First-principles data

| Crystal | System | Functional | Remark | Result |
|---|---|---|---|---|
| amorphous HfO2 with 6.7 OH per nm² | reaction FC6H4NH2* → FC6H4NH2 at a full inhibitor layer of FC6H4NH2 (bound by FC6H4NH2 + OH* → C6H5NF* + H2O; 3.3 per nm²), 1.19 nm² cell | ωB97M-V//r²SCAN+rVV10 | r2SCAN+rVV10 missed its lab check on layers' densities and losses; one patch of a glass that a learned potential made | reaction energy (to the adsorbed products) -0.03 eV; reaction energy (to the separated products) 1.37 eV; desorption energy of the gaseous product 1.41 eV |
| bare Co(0001) | HfCl4 adsorbed on a full inhibitor layer of trimethoxy(propyl)silane (bound by Si(nPr)(OMe)3 → SiC6H15O3* + ½ H2; 1.4 per nm²), less one molecule per cell,, 1.47 nm² cell | transition-state theory on optB88-vdW//r²SCAN+rVV10 | not checked against measurements; the inhibitors move aside, over an unknown barrier; with estimated vibrations | Arrhenius activation energy of molecular desorption (250 °C) 2.14 eV; log10 of the rate constant of molecular desorption in s⁻¹ (150 °C) -7.9; log10 of the rate constant of molecular desorption in s⁻¹ (250 °C) -3.1; log10 of the rate constant of molecular desorption in s⁻¹ (350 °C) 0.2 |
| clean Ru(0001) | reaction [C6H5N]H* + Rh(acac)3 → [C6H5N]Rh(acac)2* + Hacac (Rh(acac)3 = tris(acetylacetonato)rhodium) at a full inhibitor layer of aniline (bound by aniline → C6H6N* + ½ H2; 1.9 per nm²), in-plane cell area 1.57 nm² | rev-vdW-DF2//r²SCAN+rVV10 | not checked against measurements; the top may be a constrained point on the way into the layer | transition-state energy (relative to the separated reactants) 0.66 eV; activation barrier (from the adsorbed state) 1.49 eV |
| pristine TiN(100) | reaction MoO2Cl2 → MoO2Cl* + Cl* at a full inhibitor layer of methanesulfonic acid (bound by MeSO3H → CH3SO3* + ½ H2; 5.6 per nm²), A = 1.78 nm², P = 10 Pa | transition-state theory on r²SCAN+rVV10 | not checked against measurements; from a constrained structure, not a true saddle; its electronic state is in doubt; with estimated vibrations | log10 of the prefactor of the reaction from the adsorbed state in s⁻¹ (400 °C) 10.5; log10 of the rate constant of the reaction from the adsorbed state in s⁻¹ (400 °C) -25.9 |
| amorphous SiO2 with 4.1 OH per nm² | tetrakis(dimethylamido)hafnium adsorbed on a full inhibitor layer of octylphosphonic acid (bound by OctPO3H2 + OH* → PC8H18O3* + H2O; 4.1 per nm²), less one molecule per cell,, 1.45 nm² cell, gas at 10 Pa | transition-state theory on optB88-vdW//r²SCAN+rVV10 | not checked against measurements; one patch of a glass that a learned potential made; the reference layer relaxed to a lower form; the slab has a lower form; with estimated vibrations | log10 of the equilibrium fractional coverage by the intact molecule, ignoring reactions (250 °C) -5.4 |
| clean Cu(111) | bis(ethylcyclopentadienyl)ruthenium adsorbed on a full inhibitor layer of butanoic acid (bound by nPrCOOH → C4H7O2* + ½ H2; 6.1 per nm²), in-plane cell area 1.48 nm² | rev-vdW-DF2//r²SCAN+rVV10 | not checked against measurements | molecular adsorption energy (negative if bound) -0.45 eV |
| clean W(110) | WF6 adsorbed, in-plane cell area 1.13 nm² | transition-state theory on rev-vdW-DF2//r²SCAN+rVV10 | this method missed its lab check on desorption; a lower, reacted state exists | Arrhenius activation energy of molecular desorption (250 °C) 1.56 eV; log10 of the rate constant of molecular desorption in s⁻¹ (150 °C) -1.6; log10 of the rate constant of molecular desorption in s⁻¹ (250 °C) 2.0; log10 of the rate constant of molecular desorption in s⁻¹ (350 °C) 4.4; log10 of the rate constant of molecular desorption in s⁻¹ (450 °C) 6.1 |
| non-crystalline Si$_{3}$N$_{4}$ with areal densities of 4.3 F and 4.3 NH per square nanometre | reaction F* + Hf(NEtMe)4 → NEtMe* + HfF(NEtMe)3 (Hf(NEtMe)4 = tetrakis(ethylmethylamido)hafnium), in-plane cell area 1.16 nm² | optB88-vdW//r²SCAN+rVV10 | r2SCAN+rVV10 missed its lab check on barriers; crowded by its periodic images; its edge-sharing tetrahedra may be unusually reactive; one patch of a glass that a learned potential made; the slab has a lower form | activation barrier (from the adsorbed state) 0.95 eV; transition-state energy (relative to the separated reactants) -0.58 eV |